DFT results

Li2Zr5N7 in No. 12 | r²SCAN | net magnetic moment 0.00 μB/atom
ZnGeAs2 in No. 115 | HSE | computed least direct gap 0.19 eV | density 5.26 g/cm³ | energy above competing phases 31 meV/atom; vs observed: ZnGeAs2 (I-42d): band gap 1.15 eV; ZnGeAs2 (chalcopyrite, I-42d): density 5.32 g/cm³
Ba4AgAs in No. 166 | r2SCAN+rVV10 | bulk modulus 13 GPa
Tm4S3 in No. 166 | r²SCAN | logarithmic mean energy of the phonons that couple in r2SCAN 12.1 meV | London penetration depth without defects in r2SCAN 88 nm | coherence length without defects in r2SCAN 1923 nm | product of λ and the phonons' mean square energy in r2SCAN 121 meV²